Calculated properties

Formula & Case & Functional & Remark & Excess s-electron population in the atomic sphere over that of the same atom in the absence of the defect \\
\hline
low-density amorphous InGaZnO4 (5.24 g/cm³) & In atom (with a share of the trapped electrons; neighbours O at 2.07, 2.11 and 2.12 Å; nearest metal In at 2.77 Å; 1.46 Å from the defect) at an O vacancy (charge 0; the missing O was bonded to 3 In and 1 Zn; nearest metals In at 1.5 Å, In at 2.0 Å, Zn at 2.8 Å, In at 2.8 Å and In at 3.3 Å) & r2SCAN meta-GGA & a learned potential made the glass & 0.13 \\